Simulation summary

In₄Sb₃Se (101) (No. 121), another cut; r2SCAN+rVV10; surface energy: 0.4 J/m²
V5Cr (Cmmm), (150) surface; r2SCAN+rVV10; surface energy: 2.9 J/m²
pyrochlore Lu₂V₂O₇ (111); r²SCAN; surface energy: 1.0 J/m²
InPF₆ (01-12) (No. 148); r2SCAN+rVV10; surface energy: 0.2 J/m²
CaLaGa₃OS₆ (111) (No. 4); r2SCAN+rVV10; surface energy: 0.8 J/m²
Cu4AgSn (F-43m), (311) surface; r²SCAN; surface energy: 1.2 J/m²
Nd₃Rh₇Sb₄ (100) (No. 12); r²SCAN; surface energy: 1.1 J/m²
Mg₂SeS (010) (No. 33); r²SCAN; surface energy: 0.6 J/m²
AgMg₂GaTe₄ (102) (No. 121); r²SCAN; surface energy: 0.3 J/m²
eta carbide (Fe₂C), (120) facet; r2SCAN+rVV10; surface energy: 2.5 J/m²
ferroelectric orthorhombic ZrO₂ (111); r2SCAN+rVV10; surface energy: 1.6 J/m²; vs lab value: ZrO2 (monoclinic, P21/c): mean surface energy = 2.9 J/m² (surface enthalpy, hydrated surface, averaged over facets, calorimetry on nanoparticles)
PrZnGa (10-13) (No. 194); r²SCAN; surface energy: 1.1 J/m²